Computed values

HSE06 hybrid DFT gives LiBeSb (F4̄3m, #216) an assured DOS mass md* for electrons from HSE06 of 1.75 mₑ, a min[E_CB2(k) − E_CB1(k)] for k near the CBM (HSE06, up to 5 eV) of 0.23 eV and a limited electron density-of-states effective mass (HSE06) of 1.75 mₑ.